formula, symmetry, system, functional, remark, result
intermetallic Zr₆FeAl₂, P6̄2m, (101̄0) slab, DFT-r2SCAN, -, γ_surf 1.76 J/m2
intermetallic Pd₄ZnIn₃, P4/mmm, (110) slab, DFT-r2SCAN, "on (110), next to Pd", r2SCAN activation energy for dissociation of adsorbed H₂S 0.29 eV; r2SCAN energy of H₂S fragments coadsorbed on neighboring sites -0.77 eV; r2SCAN transition-state energy for H₂S dissociation -0.036 eV
TcCd₈Zn₇Si₁₆P₃₂, C2, -, DFT-r2SCAN, -, site magnetic moment (max.) 0.42 μB; magnetization 0.00 T; energy advantage of parallel spin alignment over the best alternative arrangement -3 meV per magnetic atom
intermetallic Ti₂Be₃Zn, P6₃/mmc, (112̄0) slab, DFT-r2SCAN, -, vacuum work function 4.68 eV
AgZn₂InPo₄, I4̄2m, -, r2SCAN+rVV10, -, elongation of the crystal's equilibrium form 1; equilibrium morphology flatness 1.05; surface area fraction of the dominant form on the equilibrium crystal shape 56 %; ⟨γ⟩_Wulff 0.35 J/m2; formation energy at a particle size of 5 nm -0.099 eV per atom; sphericity (Wulff construction) 0.92
ordered Sc₀.₅Ga₀.₅N, Pna2₁, (100) slab, DFT-r2SCAN, -, ionization potential (IP) 4.53 eV
AgCd2AlS4, I-42m, (102) surface, r2SCAN+rVV10, -, γ_surf 0.66 J/m2
Sc6Pt5Ag, Immm, (001) surface, DFT-r2SCAN, -, γ_surf 1.28 J/m2
Zr2Ni3Si, P63/mmc, (10-12) surface, DFT-r2SCAN, -, r2SCAN-calculated energy of nondissociative adsorption of H₂O -1.13 eV
hafnium aluminum carbide (Hf₄AlC₃), P6₃/mmc, (101̄2) slab, DFT-r2SCAN, -, γ_surf 2.43 J/m2
SrTe2, I4/mcm, -, rev-vdW-DF2, -, E_f -1.17 eV per atom
ordered InAs₀.₂₅P₀.₇₅, Amm2, -, DD-r2SCANH with spin-orbit coupling, -, offset of the lowest direct gap above the band gap computed with DD-r²SCANH 0.00 eV
strontium beryllium oxide (SrBe₃O₄), P6̄2c, -, DFT-HSE06, -, theoretical electronic band gap 5.74 eV
sodium zirconium nitride (NaZr₃N₄), Pm3̄m, "neutral N vacancy (VN), N-rich limit", DFT-r2SCAN, -, E_f 2.17 eV
RuGe53, F-43m, -, DFT-r2SCAN, -, volumetric mass density 5.34 g/cc; decomposition energy ΔEd (compound minus competing phases) 39 meV atom⁻¹; energy of cohesion 3.90 eV per atom
antiperovskite lithium oxide chloride, -, -, DFT-r2SCAN, -, volume per atom 11.4 Å³ per atom